Calculated properties

Compound & Space group & System & Method & Substitution energy [eV] \\
\hline
VPd2Cu & Fmmm & Mn substituting for V, 1 in 8 & SevenNet-0 (machine-learned potential) & 0.0 \\